First-principles data

## O interstitial at the asymmetric Σ27 (1 4̄ 1)/(1̄1 4̄ 5) grain boundary in bcc Mo (θ = 35.4°), site ranked 55 of 87 from the most stable by a learned potential, 0.79 solute atoms per nm²
r²SCAN results
remark: not checked against measurements; the solute changed the boundary's structure
segregation energy, E_seg = E(segregated) − E(most stable site in bulk Mo): -1.79 eV

## interstitial hydrogen near the interface between amorphous Al₂O₃ and the underlying amorphous InGa₃Zn₂O₈, 5.7 Å into the amorphous Al2O3 from interface 2, bonded to 1 O at charge +1, bonded to 2 Al at charge -1
HISS results
remark: one site in one model; a metastable level in HSE06; its depth differs with its charge; the same calculation in HSE06 missed its lab check
trap energy E_T − E_V for the 0/-1 transition, with respect to the a-InGa₃Zn₂O₈ valence band: 2.80 eV

## gas-phase dissociative electron attachment e⁻ + EtCp → C7H8 (SMILES CCC1=CC=C[C]1) + H⁻, parent molecule: ethylcyclopentadienyl radical
CCSD(T)//ωB97X-D3(BJ) results
remark: not checked against measurements
thermochemical onset at 0 K: 4.13 eV

## N at the Σ11 (113)[1-10] symmetric tilt grain boundary in fcc Cu, one solute atom per 0.85 nm²
r²SCAN results
remark: only its sign was checked against measurements
Rice-Wang embrittlement energy per solute atom, signed negative for embrittlers and positive for cohesion enhancers, solute at its lowest-energy site on either fracture surface: -0.58 eV
segregation-induced change in ideal work of fracture per unit area, solute at its most stable site on either fracture surface: -0.11 J/m^2

## atomic Cl adsorbed on bare CoSi2(111), ending in a Si-Co-Si trilayer, coverage 0.91 per nm²
RPBE results
remark: not checked against measurements
adsorption energy, defined as E(adsorbate/surface) − E(surface) − E(free adsorbate): -2.87 eV
energy of adsorption from half an isolated Cl₂ molecule: -1.57 eV

## O at the (11-22)[1-100] symmetric tilt grain boundary in hcp Ru, one solute atom per 0.95 nm²
RPBE results
remark: the same calculation in r2SCAN missed its lab check
min E_seg vs. interstitial solute in bulk Ru (E_seg < 0: segregation favored): -0.59 eV

## amorphous In-Ga-Zn-O (In:Ga:Zn = 2:2:1), Ga atom (bonded to 4 O; 2.82 Å from the defect) at interstitial H (charge -1; as a hydroxyl; nearest metals Zn at 2.5 Å, Ga at 2.5 Å, In at 2.7 Å, Ga at 2.8 Å and Ga at 2.8 Å)
r²SCAN results
remark: not checked against measurements; a learned potential made the glass; metals trap two of the electrons, and in HSE06 such forms are almost never as stable as charge +1; without the cell's charged background, about 0.2 eV higher per unit of positive charge; with the core hole its sign may differ
initial-state ΔBE(Ga 1s) vs. the Ga mean in the defect-free film: 0.50 eV
initial-state chemical shift of the Ga 1s XPS binding energy from the same atom's defect-free value: 0.04 eV

## RuAl (Pm-3m), free-standing 1.17 nm diameter [100] nanowire, 24 atoms per repeat, as Al12Ru12
r²SCAN results
remark: magnetic here, unlike the bulk, perhaps spuriously; functionals differ widely on its moments
Fermi-level DOS per atom: 0.743 states/(eV atom)